Computed values

According to B3LYP, Cd11Zn12BeO24 [R3] has a formation energy from the elements of -1.43 eV per atom.
At the r2SCAN+rVV10 level, InAl₂AsP₂ [Cmc2₁] shows a rigidity modulus of 41 GPa and a Young's modulus E of 106 GPa.
At the DFT (r2SCAN) level, Pt₃Ga₂Si₄ [P4/mbm] shows a volumetric mass density of 9.67 g/cm³, a cohesive energy of the solid of 5.10 eV per atom and a density of states at the Fermi level of 0.23 per eV per atom.
At the RPBE level, a (001)-oriented surface of Mg₈Ag₇Bi [P4/mmm] shows a Cl adsorption energy (RPBE) of -0.28 eV, an energy of adsorption of OH (GGA-RPBE) of -0.18 eV and a relative adsorption energy Ead(Cl) − Ead(OH) at the RPBE level of -0.10 eV.